{"formula": "rock-salt LiCl", "sg": "Fm-3m", "xc": "vdW-DF3-opt2", "calculated VBM–CBM gap [eV]": 6.4, "measured": "band gap 9.4 eV (rock salt, mostly low-temperature values)"}